DFT results

With LAK on r2SCAN geometries, we obtain for an O atom (bonded to 2 In and 1 Ga; 2.97 Å from the defect) at an O vacancy (charge 0; the missing O was bonded to 2 Ga and 1 Zn; nearest metals Ga at 1.4 Å, Ga at 1.5 Å, Zn at 2.8 Å, In at 2.9 Å and In at 3.4 Å) in amorphous InGaZnO4 (remark: such values missed their lab check; a learned potential made the glass; includes a lasting rearrangement of the glass) an electric quadrupole coupling constant C_Q of the O-17 nucleus of 5.36 MHz. Calculations on an O atom (bonded to 3 In and 1 Zn; 3.40 Å from the defect) at an O vacancy (charge +2; the missing O was bonded to 1 In, 1 Ga and 2 Zn; nearest metals Zn at 1.9 Å, In at 2.4 Å, Zn at 2.8 Å, Ga at 2.8 Å and Ga at 3.6 Å) in amorphous 2:1:1 indium-gallium-zinc oxide with HSE06 on r2SCAN geometries (remark: such values missed their lab check; a learned potential made the glass; includes a lasting rearrangement of the glass) yield an electric quadrupole coupling constant C_Q of the O-17 nucleus of 2.38 MHz. With LAK on r2SCAN geometries, we obtain for an O atom (bonded to 2 Ga and 1 Zn; 3.81 Å from the defect) at interstitial H (charge -1; as H on metal; nearest metals Ga at 1.5 Å, Zn at 1.7 Å, Ga at 2.9 Å, Ga at 3.3 Å and Ga at 3.4 Å) in amorphous 1:4:1 indium-gallium-zinc oxide (remark: such values missed their lab check; a learned potential made the glass; usually not the lowest form at this charge) an electric quadrupole coupling constant C_Q of the O-17 nucleus of 4.81 MHz. With LAK on r2SCAN geometries, we obtain for an O atom (bonded to 2 In and 2 Zn at 1.97 to 2.25 Å) in amorphous indium-zinc oxide (1:1 In:Zn) (pristine structure from quench run 1) (remark: such values missed their lab check; a learned potential made the glass) an electric quadrupole coupling constant C_Q of the O-17 nucleus of 0.67 MHz. With LAK on r2SCAN geometries, we obtain for an O atom (bonded to 3 Ga; 3.01 Å from the defect) at an O vacancy holding one H (charge +1; as H on metal; the missing O was bonded to 3 Ga; nearest metals Ga at 1.7 Å, Ga at 1.9 Å, Ga at 2.5 Å, Ga at 3.1 Å and Ga at 3.5 Å) in amorphous Ga2O3 (remark: such values missed their lab check; a learned potential made the glass) an electric quadrupole coupling constant C_Q of the O-17 nucleus of 5.36 MHz. With HSE06 on r2SCAN geometries, we obtain for an O atom (bonded to 2 In, 1 Ga and 1 Zn at 1.95 to 2.34 Å) in amorphous 4:2:3 indium-gallium-zinc oxide (pristine structure from quench run 6) (remark: such values missed their lab check; a learned potential made the glass) an electric quadrupole coupling constant C_Q of the O-17 nucleus of 2.36 MHz. Calculations on an O atom (bonded to 3 In and 1 Ga; 3.49 Å from the defect) at interstitial H (charge -1; as a hydroxyl; nearest metals In at 2.6 Å, Ga at 2.6 Å, Ga at 2.8 Å, In at 2.8 Å and In at 3.1 Å) in amorphous 10:1:1 indium-gallium-zinc oxide with LAK on r2SCAN geometries (remark: such values missed their lab check; a learned potential made the glass; it may ionize in a larger cell; metals trap two of the electrons, and in HSE06 such forms are almost never as stable as charge +1; includes a lasting rearrangement of the glass) yield an electric quadrupole coupling constant C_Q of the O-17 nucleus of 1.82 MHz. Calculations on an O atom (bonded to 3 Ga and 1 Zn at 1.96 to 2.09 Å) in amorphous Ga-Zn oxide (Ga:Zn = 1:1) (defect-free, quenched sample 2) with r2SCAN with semicore states (remark: such values missed their lab check; a learned potential made the glass) yield an electric quadrupole coupling constant C_Q of the O-17 nucleus of 2.20 MHz. Calculations on an O atom (bonded to 1 In, 1 Ga and 2 Zn; 3.90 Å from the defect) at interstitial H (charge -1; as H on metal; nearest metals Zn at 1.8 Å, In at 1.8 Å, Ga at 2.5 Å, Ga at 3.1 Å and In at 3.2 Å) in amorphous 2:2:1 indium-gallium-zinc oxide with HSE06 on r2SCAN geometries (remark: such values missed their lab check; a learned potential made the glass; usually not the lowest form at this charge) yield an electric quadrupole coupling constant C_Q of the O-17 nucleus of -2.41 MHz. With DFT (r2SCAN), we obtain for an O atom (bonded to 1 In and 3 Zn; 3.74 Å from the defect) at interstitial H (charge +1; as a hydroxyl; nearest metals Zn at 2.3 Å, Zn at 2.5 Å, Ga at 2.5 Å, In at 2.9 Å and Ga at 3.0 Å) in amorphous 1:1:2 indium-gallium-zinc oxide (remark: such values missed their lab check; a learned potential made the glass) an electric quadrupole coupling constant C_Q of the O-17 nucleus of -2.72 MHz and a quadrupolar asymmetry parameter η$_Q$ of 0.84. Calculations on an O atom (bonded to 4 In at 2.16 to 2.32 Å) (the lower in coupling of 2 such) in amorphous indium-zinc oxide (5:1 In:Zn) (pristine structure from quench run 2) with r2SCAN with semicore states (remark: such values missed their lab check; a learned potential made the glass) yield an electric quadrupole coupling constant C_Q of the O-17 nucleus of -2.99 MHz. Calculations on an O atom (bonded to 2 In and 1 Zn at 1.96 to 2.08 Å) in amorphous In-Ga-Zn oxide (In:Ga:Zn = 2:1:2) (defect-free, quenched sample 4) with HSE06 on r2SCAN geometries (remark: such values missed their lab check; a learned potential made the glass) yield an electric quadrupole coupling constant C_Q of the O-17 nucleus of 6.15 MHz. Calculations on an O atom (bonded to 3 In at 2.23 to 2.25 Å) in amorphous In$_2$O$_3$ (pristine structure from quench run 4) with DFT (r2SCAN) (remark: such values missed their lab check; a learned potential made the glass) yield an electric quadrupole coupling constant C_Q of the O-17 nucleus of 2.94 MHz and a quadrupolar asymmetry parameter η$_Q$ of 0.87. With HSE06 on r2SCAN geometries, we obtain for an O atom (bonded to 3 Ga; 3.63 Å from the defect) at interstitial H (charge -1; as a hydroxyl; nearest metals Ga at 2.6 Å, Ga at 2.6 Å, Ga at 2.7 Å, Ga at 2.8 Å and Ga at 2.8 Å) in amorphous indium-gallium oxide (1:5 In:Ga) (remark: such values missed their lab check; a learned potential made the glass; metals trap two of the electrons, and in HSE06 such forms are almost never as stable as charge +1; includes a lasting rearrangement of the glass) an electric quadrupole coupling constant C_Q of the O-17 nucleus of 5.65 MHz. With DFT (r2SCAN), we obtain for an O atom (bonded to 2 In and 2 Zn; 3.17 Å from the defect) at an O vacancy (charge +2; the missing O was bonded to 1 In and 3 Zn; nearest metals Zn at 2.0 Å, Zn at 2.0 Å, Zn at 2.3 Å, In at 2.7 Å and In at 3.3 Å) in amorphous In-Zn oxide (In:Zn = 2:1) (remark: such values missed their lab check; a learned potential made the glass) an electric quadrupole coupling constant C_Q of the O-17 nucleus of 3.12 MHz and a quadrupolar asymmetry parameter η$_Q$ of 0.17. With HSE06 on r2SCAN geometries, we obtain for an O atom (bonded to 2 Ga and 1 Zn; 3.02 Å from the defect) at an O vacancy (charge +2; the missing O was bonded to 3 Ga; nearest metals Ga at 2.5 Å, Ga at 2.7 Å, Ga at 3.3 Å, Zn at 3.3 Å and Zn at 3.4 Å) in amorphous 1:2:1 indium-gallium-zinc oxide (remark: such values missed their lab check; a learned potential made the glass; includes a lasting rearrangement of the glass) an electric quadrupole coupling constant C_Q of the O-17 nucleus of -6.33 MHz. With HSE06 on r2SCAN geometries, we obtain for an O atom (bonded to 1 In, 1 Ga and 1 Zn; 2.43 Å from the defect) at interstitial H (charge -1; as H on metal; nearest metals Zn at 1.6 Å, Zn at 1.7 Å, Ga at 2.3 Å, Zn at 2.9 Å and Zn at 3.0 Å) in amorphous 1:3:6 indium-gallium-zinc oxide (remark: such values missed their lab check; a learned potential made the glass; usually not the lowest form at this charge) an electric quadrupole coupling constant C_Q of the O-17 nucleus of 5.72 MHz. Calculations on an O atom (bonded to 2 In and 2 Zn; 2.67 Å from the defect) at an O vacancy (charge 0; the missing O was bonded to 2 In and 1 Zn; nearest metals In at 1.7 Å, Zn at 1.8 Å, In at 1.9 Å, In at 3.3 Å and Zn at 3.3 Å) in amorphous 3:1:1 indium-gallium-zinc oxide with HSE06 on r2SCAN geometries (remark: such values missed their lab check; a learned potential made the glass; it may ionize in a larger cell; includes a lasting rearrangement of the glass) yield an electric quadrupole coupling constant C_Q of the O-17 nucleus of -2.66 MHz. With LAK on r2SCAN geometries, we obtain for an O atom (bonded to 2 In and 2 Zn; 3.75 Å from the defect) at interstitial H (charge -1; as a hydroxyl; nearest metals Zn at 2.5 Å, In at 2.5 Å, Zn at 2.6 Å, Zn at 2.6 Å and In at 2.7 Å) in amorphous 1:1:4 indium-gallium-zinc oxide (remark: such values missed their lab check; a learned potential made the glass; it may ionize in a larger cell; metals trap two of the electrons, and in HSE06 such forms are almost never as stable as charge +1; includes a lasting rearrangement of the glass) an electric quadrupole coupling constant C_Q of the O-17 nucleus of 2.81 MHz. With DFT (r2SCAN), we obtain for an O atom (bonded to 2 In and 1 Ga; to 2 In and 2 Ga without the defect; 2.44 Å from the defect) at interstitial H (charge -1; as H on metal; nearest metals Ga at 1.5 Å, In at 1.9 Å, In at 3.1 Å, Ga at 3.2 Å and Ga at 3.2 Å) in amorphous In-Ga oxide (In:Ga = 1:1) (remark: such values missed their lab check; a learned potential made the glass; usually not the lowest form at this charge) an electric quadrupole coupling constant C_Q of the O-17 nucleus of 5.35 MHz and a quadrupolar asymmetry parameter η$_Q$ of 0.74. Calculations on an O atom (bonded to 1 In and 3 Zn; 3.04 Å from the defect) at interstitial H (charge -1; as a hydroxyl; nearest metals Zn at 2.2 Å, Zn at 2.4 Å, Zn at 2.4 Å, Zn at 2.4 Å and Zn at 2.4 Å) in amorphous indium-zinc oxide (1:3 In:Zn) with DFT (r2SCAN) (remark: such values missed their lab check; a learned potential made the glass; it may ionize in a larger cell; metals trap two of the electrons, and in HSE06 such forms are almost never as stable as charge +1) yield an electric quadrupole coupling constant C_Q of the O-17 nucleus of 1.55 MHz and a quadrupolar asymmetry parameter η$_Q$ of 0.47. Calculations on an O atom (bonded to 2 In, 1 Ga and 1 Zn; 3.78 Å from the defect) at interstitial H (charge -1; as a hydroxyl; nearest metals Zn at 2.4 Å, Zn at 2.5 Å, In at 2.6 Å, In at 2.6 Å and In at 3.1 Å) in amorphous In-Ga-Zn oxide (In:Ga:Zn = 5:1:6) with HSE06 on r2SCAN geometries (remark: such values missed their lab check; a learned potential made the glass; it may ionize in a larger cell; metals trap two of the electrons, and in HSE06 such forms are almost never as stable as charge +1; includes a lasting rearrangement of the glass) yield an electric quadrupole coupling constant C_Q of the O-17 nucleus of 3.98 MHz. Calculations on an O atom (bonded to 3 In and 1 Zn; 3.27 Å from the defect) at interstitial H (charge -1; as H on metal; nearest metals Zn at 1.7 Å, In at 2.0 Å, In at 3.0 Å, Zn at 3.1 Å and In at 3.5 Å) in amorphous 5:1:3 indium-gallium-zinc oxide with DFT (r2SCAN) (remark: such values missed their lab check; a learned potential made the glass; usually not the lowest form at this charge) yield an electric quadrupole coupling constant C_Q of the O-17 nucleus of 3.42 MHz and a quadrupolar asymmetry parameter η$_Q$ of 0.32. Calculations on an O atom (bonded to 2 In, 1 Ga and 1 Zn; 3.33 Å from the defect) at interstitial H (charge +1; as a hydroxyl; nearest metals In at 2.5 Å, Zn at 2.5 Å, Zn at 2.5 Å, Ga at 2.7 Å and Ga at 3.0 Å) in amorphous 3:1:2 indium-gallium-zinc oxide with DFT (r2SCAN) (remark: such values missed their lab check; a learned potential made the glass) yield an electric quadrupole coupling constant C_Q of the O-17 nucleus of 2.31 MHz and a quadrupolar asymmetry parameter η$_Q$ of 0.74.